Computed values

cubic AsS (arsenic monosulfide) (space group #225) by rev-vdW-DF2 => formation energy 0.08 eV per atom [experiment: AsS (β, realgar): formation enthalpy = -31 kJ/mol (298.15 K)]
trigonal ordered VPtSe₂.₅Te₁.₅ (space group #156), keeping the Ta₂Pt₂Se₅Te₃ lattice by rVV10 (remark: doubtful: the average over energy may be far from the value at the Fermi level itself, and can even change the other way) => mean density of states in a window of roughly ±0.4 eV centred on E_F 0.575 states/eV per atom
trigonal CaRhO₆Br (space group #149) by DFT-PBEsol (remark: doubtful) => orientationally averaged electronic relative permittivity ε_r,∞ 14.44, orientationally averaged refractive index in the long-wavelength limit 3.800
InSiTe₃, 2D sheet, biaxial in-plane strain ε = +1.5% by PET-OMat-S (machine-learned potential) => elastic strain energy 3.540 meV/atom, average in-plane stress (tensile positive) 0.829 N/m
monoclinic NaZrPO₅ (space group #15), ε_biax = +1.2% in the (001) plane by hybrid DFT (HSE06) => computed electronic band gap 5.89 eV
NaSc2AsO6 (space group R3) by DFT (r2SCAN) => average volume per atom 11.3 Å³/atom
rhombohedral InGa₄Al₂Sb₇ (space group #160) by DFT (r2SCAN) => average volume per atom 30.0 Å³/atom
beta-tellurium trioxide, strained +4.5% in shear between [11̄00] and [112̄0] by hybrid DFT (HSE06) => computed minimum direct band gap 2.973 eV, elastic strain energy 9.623 meV/atom, shear stress 5.934 GPa
Pb3SnCd2Se6 (space group P-3m1) by hybrid DFT (HSE06) => computed electronic band gap 0.74 eV
rhombohedral RuPt₂AgIr₄ (space group #166) by DFT-PBEsol => magnetic moment per atom 0.24 μB per atom
tetragonal Ti₂Pt₂InSb (space group #122) by DFT-PBEsol => average volume per atom 19.4 Å³/atom
orthorhombic CsPbI₃ (cesium lead triiodide) (space group #63), ε_biax = -0.8% in the (001) plane by hybrid DFT (HSE06) => computed minimum direct band gap 3.152 eV, median photon energy of the optical transitions 5.484 eV
cubic MgPo (magnesium polonide) (space group #216) by DFT (LDA) => computed minimum direct band gap 1.101 eV
cubic Pb₂CrWO₆ (space group #225), uniaxial strain ε = -0.8% along [110] by DFT-PBEsol => computed electronic band gap 0.00 eV
Sr2IrInO6 (space group C2/m), +1.5% biaxial strain in the (001) plane by r²SCAN-L => magnetic moment per atom 0.20 μB per atom
orthorhombic Fe₃PtPd₄ (space group #47) by PET-OMat-S (machine-learned potential) => average volume per atom 14.3 Å³/atom